HSE06 predicts that BiSbCl$_6$ [P1, triclinic] has a theoretical band gap of 3.44 eV. HSE06 gives BiIrS$_2$ [R$\bar{3}$m, rhombohedral] a theoretical band gap of 0.00 eV. HSE06 predicts that CrSnAsO$_6$ [P4$_2$nm, tetragonal] has a theoretical band gap of 3.59 eV. HSE06 predicts that MnRuRhSn [F-43m] has a theoretical band gap of 0.00 eV. HSE06 gives FeIrTe$_4$ [P2$_1$/c, monoclinic] a theoretical band gap of 0.00 eV. HSE06 predicts that ScPdAs [P6$_3$mc, hexagonal] has a theoretical band gap of 0.00 eV. r²SCAN+U gives CaMn2O4 [Pnma] a theoretical band gap of 0.28 eV. HSE06 gives Sc$_2$Co$_2$Sn [Immm, orthorhombic] a theoretical band gap of 0.00 eV. r²SCAN+rVV10 gives C$_{16}$H$_{14}$CoN$_4$O$_2$S$_2$ [P$\bar{1}$, triclinic] a theoretical band gap of 1.30 eV. r2SCAN predicts that Y6GeSi2Se3 [C2/m] has a theoretical band gap of 0.00 eV. r2SCAN gives Ag$_2$SnF$_6$ [P2$_1$/c, monoclinic] a theoretical band gap of 2.04 eV. r2SCAN predicts that HfNb3Cr8 [P3m1] has a theoretical band gap of 0.00 eV. HSE06 predicts that AgIrO$_4$ [P$\bar{1}$, triclinic] has a theoretical band gap of 0.77 eV. r2SCAN gives La$_4$Ir$_2$Pd [C2/m, monoclinic] a theoretical band gap of 0.00 eV. r2SCAN predicts that MgZnGa$_3$ [P2$_1$/m, monoclinic] has a theoretical band gap of 0.00 eV. HSE06 gives molybdenum(IV) oxide [R3m, rhombohedral] a theoretical band gap of 1.10 eV. HSE06 predicts that La6SiSe2S3 [C2/m] has a theoretical band gap of 0.00 eV. HSE06 predicts that YH$_2$Br [R$\bar{3}$m, rhombohedral] has a theoretical band gap of 2.40 eV. HSE06 predicts that Sr$_2$FeF$_6$ [P2$_1$/c, monoclinic] has a theoretical band gap of 4.30 eV. r2SCAN predicts that Mg$_3$Ag$_6$Zn [P2$_1$/m, monoclinic] has a theoretical band gap of 0.00 eV. r2SCAN gives LaEuPd$_4$Si$_4$ [P4/mmm, tetragonal] a theoretical band gap of 0.00 eV. HSE06 gives KBiCu$_2$Cl$_6$ [R$\bar{3}$, rhombohedral] a theoretical band gap of 3.43 eV. HSE06 predicts that UNp$_2$Pu$_3$N$_6$ [C2/m, monoclinic] has a theoretical band gap of 0.00 eV. r2SCAN predicts that FeCuSn$_4$ [I4/mcm, tetragonal] has a theoretical band gap of 0.00 eV. r2SCAN gives Ti$_4$CuZnN$_2$ [P$\bar{6}$m2, hexagonal] a theoretical band gap of 0.00 eV. HSE06 gives Cs$_2$CrIF$_6$ [I4/mmm, tetragonal] a theoretical band gap of 3.01 eV. HSE06 gives Cs$_2$Cu$_3$AcF$_{12}$ [R$\bar{3}$m, rhombohedral] a theoretical band gap of 0.00 eV. r2SCAN gives LaRhTe [P3m1, trigonal] a theoretical band gap of 0.00 eV. HSE06 gives trigonal actinium gallium tungsten oxide (AcGaWO6) [P312, trigonal] a theoretical band gap of 4.14 eV. HSE06 predicts that MgMnCrS4 [C2/c] has a theoretical band gap of 0.80 eV. HSE06 predicts that TlHF$_2$ [I4/mcm, tetragonal] has a theoretical band gap of 4.61 eV. HSE06 gives NaCmMo2O8 [I-4] a theoretical band gap of 4.66 eV.